Ge(111)–H (one H per surface Ge) after uptake of 2.4 O per nm², removal of one surface atom as Ge(g), 1.25 nm² slab cell / rev-vdW-DF2//r2SCAN+rVV10 (remark: not checked against measurements; an upper bound) / lowest removal energy found among the sites, with any ligands supplied by the surface: 5.07 eV
Cl-decorated MoS2 single layer, 8.6 Cl adatoms per nm², removal of one surface atom as SCl(g), 1.40 nm² slab cell / r2SCAN+rVV10 (remark: not checked against measurements; a rebuilt layer, which a real surface needn't reach; an upper bound; its electronic state is in doubt) / lowest removal energy found among the sites, with any ligands supplied by the surface: 3.37 eV
initially bare monoclinic HfO2 (-111) surface at a HBr coverage of 10.7 nm⁻², removal of one surface atom as H2O(g), 1.31 nm² slab cell / HSE06//r2SCAN+rVV10 (remark: not checked against measurements; a rebuilt layer, which a real surface needn't reach; an upper bound) / lowest removal energy found among the sites, with any ligands supplied by the surface: 1.01 eV
reconstructed C54 TiSi2(001) slab with 7.7 Cl per nm² adsorbed, removal of one surface atom as TiCl4(g), 1.57 nm² slab cell / rev-vdW-DF2//r2SCAN+rVV10 (remark: not checked against measurements; a rebuilt layer, which a real surface needn't reach; an upper bound) / lowest removal energy found among the sites, with any ligands supplied by the surface: 1.62 eV
clean InP(110) surface after uptake of 16.3 Br atoms/nm², removal of one surface atom as InBr3(g), 1.47 nm² slab cell / r2SCAN+rVV10 (remark: not checked against measurements; a lower structure may exist; a rebuilt layer, which a real surface needn't reach; an upper bound) / lowest removal energy found among the sites, with any ligands supplied by the surface: 1.29 eV
H-terminated 4H-SiC(000-1) (one H per top C atom) after adsorption of 2.0 O per nm², removal of one surface atom as SiO(g), 0.98 nm² slab cell / HSE06//r2SCAN+rVV10 (remark: not checked against measurements; a rebuilt layer, which a real surface needn't reach; an upper bound; on the hexagonally stacked one of this polytype's two terraces) / lowest removal energy found among the sites, with any ligands supplied by the surface: 4.73 eV
Ta(110) surface carrying 19.6 adsorbed oxygen atoms per nm², with no termination before adsorption, removal of one surface atom as Ta(g), 0.92 nm² slab cell / RPBE//r2SCAN+rVV10 (remark: not checked against measurements; a rebuilt layer, which a real surface needn't reach; an upper bound) / lowest removal energy found among the sites, with any ligands supplied by the surface: 7.26 eV
OH-capped Si(111) with 5.2 OH per nm² swapped for F (one OH on every top Si before exchange), removal of one surface atom as SiF(g), 1.15 nm² slab cell / rev-vdW-DF2//r2SCAN+rVV10 (remark: not checked against measurements; an upper bound) / lowest removal energy found among the sites, with any ligands supplied by the surface: 5.46 eV
Mo(100) surface carrying 15.2 adsorbed bromine atoms per nm², with no termination before adsorption, removal of one surface atom as MoBr4(g), 0.79 nm² slab cell / r2SCAN+rVV10 (remark: not checked against measurements; a rebuilt layer, which a real surface needn't reach; an upper bound; r2SCAN+rVV10's magnetism here may be an artefact) / lowest removal energy found among the sites, with any ligands supplied by the surface: 1.44 eV
GaN(0001) with three F for every four top Ga atoms, after adsorption of 5.7 HF per nm², removal of one surface atom as GaF3(g), 1.05 nm² slab cell / rev-vdW-DF2//r2SCAN+rVV10 (remark: not checked against measurements; a rebuilt layer, which a real surface needn't reach; an upper bound; the polar slab has an unscreened field) / lowest removal energy found among the sites, with any ligands supplied by the surface: 3.40 eV
clean GaAs(110) surface after uptake of 17.7 O atoms/nm², removal of one surface atom as GaO(g), 1.35 nm² slab cell / RPBE//r2SCAN+rVV10 (remark: not checked against measurements; a rebuilt layer, which a real surface needn't reach; an upper bound) / lowest removal energy found among the sites, with any ligands supplied by the surface: 5.04 eV
clean HfN(100) surface after uptake of 1.2 F atoms/nm², removal of one surface atom as HfF(g), 0.81 nm² slab cell / rev-vdW-DF2//r2SCAN+rVV10 (remark: not checked against measurements; an upper bound) / lowest removal energy found among the sites, with any ligands supplied by the surface: 7.86 eV